DFT results

crystal & case & theory & remark & energy per metal atom referenced to the bulk phase of the metal [eV] & cluster binding energy per atom with respect to atoms in vacuum (> 0 if bound) [eV] \\
\hline
W_2 cluster on OH/H-terminated Si(100)-(2×1) (one OH and one H per dimer, all OH on the same side of the dimer row) & lowest-energy configuration found, surface reaction allowed & PBEsol & the same calculation in r2SCAN+rVV10 missed its lab check; an atom lies within the surface; the lowest form lies wholly beneath the top layer; it reacts with the surface, and a lower structure may well be missing & 2.53 & 6.61 \\